{"formula": "SrCa3Pt2Pd", "sg": "R-3m", "case": "R-3m atomic arrangement with 25% mixed pairs", "xc": "r²SCAN+SOC", "density of states within about 0.4 eV of the Fermi level [states/eV per atom]": 0.315}
{"formula": "InAlPSb", "sg": "P21/m", "xc": "r²SCAN", "formation energy [eV per atom]": -0.15}